DFT results

## Si₀.₅Ge₀.₅ on Ge(001) with a substitutional Zn impurity (Ge or Si site) at the interface, 0.78×10¹⁴/cm²
r²SCAN results
remark: the alloy is an ordered stand-in
segregation energy relative to bulk germanium: 0.07 eV
energy of segregation to the interface from within Si₀.₅Ge₀.₅: -0.31 eV

## Cu(001)/LaAlO₃(10−10) interface
r2SCAN+rVV10 with HSE06 band edges results
n-type Schottky barrier height: 1.63 eV

## Cr(100)/monolayer SnS junction
r2SCAN+rVV10 with HSE06 band edges results
remark: the sheet didn't stay whole; this method failed a lab check: a barrier's change between two contacts, against spectra
n-type Schottky barrier height: 0.535 eV
p-type Schottky barrier height: 1.602 eV

## crystalline HfMoC2 on amorphous HfSiO4 with 2 O/nm² between them
r²SCAN results
remark: a learned potential made the glass; this method failed its lab check
effective work function: 5.481 eV